formula  symmetry  system  experiment  functional  remark  result
trigonal ordered W0.5Mo0.5SiC2  P3m1, no. 156  P3m1 order with 10% unlike pairs  -  WC  -  density of electronic states g(E) within roughly 0.4 eV on either side of the Fermi level 0.373 states/eV per atom
rutile SnO2  P42/mnm, no. 136  -  static permittivity = 13 (cassiterite, natural mineral, dielectric-liquid separation method)  PBE  doubtful  static dielectric constant κ 12.7
α-AgF2  Pbca, no. 61  -1% uniaxial strain along [100]  -  LDA  -  density of electronic states g(E) within roughly 0.4 eV on either side of the Fermi level 0.595 states/eV per atom
tetragonal Nb8Ni2AlSi  P422, no. 89  on the lattice of Nb8Ni2SnSi  -  PBE  -  density of electronic states g(E) within roughly 0.4 eV on either side of the Fermi level 0.918 states/eV per atom
orthorhombic HfZrTiN3  Imm2, no. 44  +1.5% biaxial strain in the (001) plane  -  PBE  -  density of electronic states g(E) within roughly 0.2 eV on either side of the Fermi level 0.390 states/eV per atom
monoclinic Cu7Zn  P2/m, no. 10  -  -  PET-OMAD-S (machine-learned potential)  without LO-TO splitting  highest phonon wavenumber at q = 0 (without LO–TO splitting) 251 cm⁻¹
tetragonal Fe2Pt3Ni3  P4mm, no. 99  -  -  EAM (force field)  -  softest optical mode frequency at q = 0 (negative if unstable) 93.24 cm⁻¹
NaTaO3  Pnma  -  band gap = 4.1 eV (orthorhombic, direct)  PBEsol  -  calculated minimum direct band gap 2.145 eV